Simulation summary

[HSE06 hybrid DFT] Au1 B1 Se2 (Pna2_1): net spin moment = 0.00 μ_B/atom
[r2SCAN meta-GGA] Ba2 O6 Sb1 Zr1 (R3): net spin moment = 0.00 μ_B/atom
[HSE06 hybrid DFT] Li3Nb5O14 (lithium niobium oxide) (R3): net spin moment = 0.00 μ_B/atom
[r²SCAN+U] Li2NiSnO4 (lithium nickel tin oxide) (P2/m): net spin moment = 0.00 μ_B/atom